DFT-r2SCAN predicts that H_{i} in monoclinic LiPr2TaO6 [P21/c] (remark: 4f moments left out) has a H–host binding energy for a single guest atom of -2.07 eV, a V(host + one H atom) − V(host) of 5.4 Å3 and a total magnetic moment of the cell with one extra H atom relative to the pristine cell of 1 μB. DFT-r2SCAN predicts that H_{i} in trigonal promethia [P-3m1] (remark: 4f moments left out) has a H–host binding energy for a single guest atom of -2.26 eV, a V(host + one H atom) − V(host) of 1.0 Å3 and a total magnetic moment of the cell with one extra H atom relative to the pristine cell of 1 μB. DFT-r2SCAN gives H_{i} in orthorhombic W3Mo3Re2Si16 [Pmmm] a H–host binding energy for a single guest atom of -1.91 eV, a V(host + one H atom) − V(host) of 3.8 Å3 and a total magnetic moment of the cell with one extra H atom relative to the pristine cell of 0.00 μB. DFT-r2SCAN gives H_{i} in tetragonal YBiTe [P4/nmm] (remark: sensitive to the k-mesh) a H–host binding energy for a single guest atom of -0.74 eV. DFT-r2SCAN predicts that interstitial H in MgHf3N4 [Pm-3m] has a H–host binding energy for a single guest atom of -1.70 eV. DFT-r2SCAN predicts that H_{i} in trigonal Nb10Ge7 [P-31m] has a H–host binding energy for a single guest atom of 0.10 eV, a V(host + one H atom) − V(host) of 1.0 Å3 and a total magnetic moment of the cell with one extra H atom relative to the pristine cell of 0.00 μB. DFT-r2SCAN predicts that H_{i} in trigonal ZrTi2N3 [P3112] has a H–host binding energy for a single guest atom of -1.84 eV, a V(host + one H atom) − V(host) of 2.6 Å3 and a total magnetic moment of the cell with one extra H atom relative to the pristine cell of 0.00 μB. DFT-r2SCAN gives interstitial H in TiTa4C5 [I4/m] a H–host binding energy for a single guest atom of -1.82 eV, a V(host + one H atom) − V(host) of 3.3 Å3 and a total magnetic moment of the cell with one extra H atom relative to the pristine cell of 0.00 μB. DFT-r2SCAN predicts that H_{i} in trigonal PdCu2Be3 [P-3m1] has a H–host binding energy for a single guest atom of -0.92 eV, a V(host + one H atom) − V(host) of 3.6 Å3 and a total magnetic moment of the cell with one extra H atom relative to the pristine cell of 0.00 μB. DFT-r2SCAN predicts that H_{i} in olivine-type beryllium aluminium oxide has a H–host binding energy for a single guest atom of -3.70 eV, a V(host + one H atom) − V(host) of 2.9 Å3 and a total magnetic moment of the cell with one extra H atom relative to the pristine cell of 1 μB. DFT-r2SCAN predicts that H_{i} in rocksalt zirconium(III) nitride has a H–host binding energy for a single guest atom of -1.43 eV, a V(host + one H atom) − V(host) of 2.9 Å3 and a total magnetic moment of the cell with one extra H atom relative to the pristine cell of 0.00 μB. DFT-r2SCAN gives H_{i} in orthorhombic GdMgBO4 [Pnma] a H–host binding energy for a single guest atom of -2.50 eV, a V(host + one H atom) − V(host) of 8.1 Å3 and a total magnetic moment of the cell with one extra H atom relative to the pristine cell of 1 μB. DFT-r2SCAN predicts that H_{i} in tetragonal iron rhodium [P4/nmm] has a H–host binding energy for a single guest atom of -0.18 eV, a V(host + one H atom) − V(host) of 3.1 Å3, a total magnetic moment of the cell with one extra H atom relative to the pristine cell of -0.22 μB and a total moment difference M_tot(host) − M_tot(host + one H atom) of 0.22 μB. r2SCAN+rVV10 predicts that H_{i} in monoclinic Pd3PtAs8 [P21/c] has a H–host binding energy for a single guest atom of -0.98 eV, a V(host + one H atom) − V(host) of 8.1 Å3 and a total magnetic moment of the cell with one extra H atom relative to the pristine cell of 0.00 μB. DFT-r2SCAN gives H_{i} in orthorhombic La3Pd4Sb4 [Immm] a H–host binding energy for a single guest atom of 0.41 eV, a V(host + one H atom) − V(host) of 0.8 Å3 and a total magnetic moment of the cell with one extra H atom relative to the pristine cell of 0.00 μB. DFT-r2SCAN gives H_{i} in orthorhombic YCo4Al [Cmmm] a H–host binding energy for a single guest atom of 0.24 eV, a V(host + one H atom) − V(host) of 2.5 Å3, a total magnetic moment of the cell with one extra H atom relative to the pristine cell of 0.09 μB and a total moment difference M_tot(host) − M_tot(host + one H atom) of -0.09 μB.